Computed values

Task: estimate the LDA (VWN) result for hexagonal niobium telluride (NbTe2) [#194] (+2% biaxial strain parallel to (0001)).
Answer: density of states within about 0.4 eV of the Fermi level 0.687 states/eV per atom